gaseous TaEt, name: ethyltantalum by r2SCAN-D4//ωB97X-D3(BJ) (remark: the singlet is spin-contaminated, so the true gap is probably about twice this) -> S–T gap E_singlet − E_triplet (without ZPVE) 0.03 eV
gaseous TiClBr2⁻, triplet, anion of: dibromochlorotitanium by r2SCAN-D4//ωB97X-D3(BJ) (remark: the singlet is spin-contaminated, so the true gap is probably about twice this) -> S–T gap E_singlet − E_triplet (without ZPVE) 0.28 eV
gaseous Te(vinyl)⁺, triplet, cation of: vinyltellurium by ωB97M-V//ωB97X-D3(BJ) (remark: the singlet is spin-contaminated, so the true gap is probably about twice this) -> S–T gap E_singlet − E_triplet (without ZPVE) 0.28 eV
gaseous VO(NH2)2⁻, triplet, anion of: diamidooxovanadium by r2SCAN-D4//ωB97X-D3(BJ) (remark: the singlet is spin-contaminated, so the true gap may differ much) -> S–T gap E_singlet − E_triplet (without ZPVE) 0.19 eV
gaseous Ir(acac)2⁺, triplet, cation of: bis(acetylacetonato)iridium by B2GP-PLYP-D3(BJ)//ωB97X-D3(BJ) (remark: the singlet is spin-contaminated, so the true gap is probably about twice this) -> S–T gap E_singlet − E_triplet (without ZPVE) 0.20 eV
gaseous PtBr4, name: platinum tetrabromide by ωB97M-V//ωB97X-D3(BJ) (remark: the singlet is spin-contaminated, so the true gap is probably about twice this; a ground state's spin is unsure) -> S–T gap E_singlet − E_triplet (without ZPVE) 0.06 eV
gaseous Ti(OEt)⁺, triplet, cation of: ethoxotitanium by B2GP-PLYP-D3(BJ)//ωB97X-D3(BJ) (remark: the singlet is spin-contaminated, so the true gap is probably about twice this) -> S–T gap E_singlet − E_triplet (without ZPVE) 0.46 eV
gaseous NiCp⁻, triplet, anion of: (cyclopentadienyl)nickel by r2SCAN-D4//ωB97X-D3(BJ) (remark: the singlet is spin-contaminated, so the true gap is probably about twice this; a ground state's spin is unsure) -> S–T gap E_singlet − E_triplet (without ZPVE) 0.16 eV
gaseous Nb(O)Me2⁻, triplet, anion of: dimethyloxoniobium by B2GP-PLYP-D3(BJ)//ωB97X-D3(BJ) (remark: a ground state's spin is unsure) -> S–T gap E_singlet − E_triplet (without ZPVE) -0.05 eV
gaseous Nb(OMe)2⁺, triplet, cation of: dimethoxoniobium by PBE0-D3(BJ)//ωB97X-D3(BJ) (remark: the singlet is spin-contaminated, so the true gap is probably about twice this) -> S–T gap E_singlet − E_triplet (without ZPVE) 0.28 eV
gaseous WO(NH2)⁻, triplet, anion of: amidooxotungsten by B2GP-PLYP-D3(BJ)//ωB97X-D3(BJ) (remark: the singlet is spin-contaminated, so the true gap is probably about twice this; a ground state's spin is unsure) -> S–T gap E_singlet − E_triplet (without ZPVE) 0.25 eV